DFT results

| compound | system | functional | remark | log10(equilibrium coverage) of the molecularly adsorbed species at 250 °C, as a fraction of sites and with reactions neglected |
|---|---|---|---|---|
| amorphous Si3N4 film surface with NH2 and NH site densities of 4.3 and 4.3 nm⁻², respectively | bis(ethylcyclopentadienyl)ruthenium adsorbed on a full inhibitor layer of (3-aminopropyl)triethoxysilane (bound by APTES → SiC9H22NO3* + H*; 1.7 per nm²), less one molecule per cell,, 1.16 nm² cell, gas at 10 Pa | transition-state theory on r²SCAN+rVV10 | not checked against measurements; one patch of a glass that a learned potential made; the slab has a lower form; with estimated vibrations | -3.6 |